Simulation summary

Crystal & System & Functional & Remark & Zinc 4s content of the orbital containing the added electron in the fragmented negative ion [%] & Carbon 2p content of the orbital containing the added electron in the fragmented negative ion [%] & Carbon 2s content of the orbital containing the added electron in the fragmented negative ion [%] & Excess-electron MO character beyond the occupied free-atom AO shells in the dissociated anion [%] & Root-mean-square (RMS) radius of the attached electron's orbital in the fragmented anion [Å] \\
\hline
gaseous ZnEt2(PMe3) & name: diethyl(trimethylphosphine)zinc & ωB97M-V//ωB97X-D3(BJ) & the ion is at best metastable & 29 & 14 & 7 & 47 & 2.8 \\